At the LAK on r2SCAN geometries level, the O atom (of those within 4 Å) whose 1s level changes most at an O vacancy holding two H (charge 0) in amorphous In-Ga-Zn-O (In:Ga:Zn = 1:1:2) (remark: such values missed their lab check; a learned potential made the glass; some sites include a lasting rearrangement of the glass) shows a 8-site mean of the magnitude of C_Q = eQV_zz/h for O-17 of 2.51 MHz, a ¹⁷O C_Q magnitude (min of 8 sites) of 1.01 MHz, an upper end of the range of ¹⁷O C_Q magnitudes across 8 sites of 5.01 MHz and a 1σ scatter of absolute ¹⁷O C_Q values over 8 sites of 1.35 MHz.
According to HSE06 on r2SCAN geometries, the O atom (of those within 4 Å) whose 1s level changes most at an O vacancy holding one H (charge -1; with two electrons trapped on metals) in amorphous In-Ga-Zn oxide (In:Ga:Zn = 10:1:1) (remark: such values missed their lab check; a learned potential made the glass; most sites may ionize in a larger cell; some sites aren't minima in HSE06; some sites include a lasting rearrangement of the glass; most sites are probably less stable than at charge +1) has a ¹⁷O NQCC magnitude abs(C_Q), averaged over the 4 sites where it is bonded to 3 In of 4.82 MHz, a mean abs(C_Q) of ¹⁷O bonded to 3 In and 1 Zn (3 sites) of 2.25 MHz and a ¹⁷O NQCC magnitude abs(C_Q), averaged over the 3 sites where it is bonded to 4 In of 2.76 MHz.